1. NbSe2Br2 (No. 12): DFT-r2SCAN electronic permittivity by r2SCAN 6.08
2. Pb2InNbO6 (No. 44): DFT-r2SCAN electronic permittivity by r2SCAN 5.32
3. Cs2AgSbBr6 double perovskite: DFT-r2SCAN electronic permittivity by r2SCAN 5.10
4. RbTlC4O4 (No. 8): DFT-r2SCAN electronic permittivity by r2SCAN 3.19
5. RaC4O4 (No. 88): DFT-r2SCAN electronic permittivity by r2SCAN 3.16
6. Tl2Ba3I8 (No. 5): DFT-r2SCAN electronic permittivity by r2SCAN 4.32
7. Ag3CuI3Br (No. 160): DFT-r2SCAN electronic permittivity by r2SCAN 4.90
8. NaPH2S4 (Fdd2): DFT-r2SCAN electronic permittivity by r2SCAN 3.98
9. LaCoN3 (No. 12): DFT-r2SCAN electronic permittivity by r2SCAN 11.10
10. KGaO2 (No. 46): DFT-r2SCAN electronic permittivity by r2SCAN 2.93
11. trirutile Li2GeF6: DFT-r2SCAN electronic permittivity by r2SCAN 2.06
12. α-AlAsO4: DFT-r2SCAN electronic permittivity by r2SCAN 2.56
13. CaMg2AsN (No. 123): DFT-r2SCAN electronic permittivity by r2SCAN 10.51
14. NH4SnF3 (Cm): DFT-r2SCAN electronic permittivity by r2SCAN 2.46
15. CaSiO3 perovskite (No. 140): DFT-r2SCAN electronic permittivity by r2SCAN 3.55
16. RbNaTa2O6 (No. 12): DFT-r2SCAN electronic permittivity by r2SCAN 3.51
17. Cs2BeH4 (No. 12): DFT-r2SCAN electronic permittivity by r2SCAN 2.97
18. Li3ClF6 (No. 8): DFT-r2SCAN electronic permittivity by r2SCAN 2.21
19. NaCaIBr2 (Cmcm): DFT-r2SCAN electronic permittivity by r2SCAN 3.22
20. LiBe2AlS4 (I-4): DFT-r2SCAN electronic permittivity by r2SCAN 4.55
21. wurtzite-stannite Cu2ZnSiSe4: DFT-r2SCAN electronic permittivity by r2SCAN 8.03
22. CaMgTi2O6 (No. 146): DFT-r2SCAN electronic permittivity by r2SCAN 4.87
23. Cs2HfCl6 (P-3m1): DFT-r2SCAN electronic permittivity by r2SCAN 2.85
24. CsGaSe2-mC16: DFT-r2SCAN electronic permittivity by r2SCAN 4.18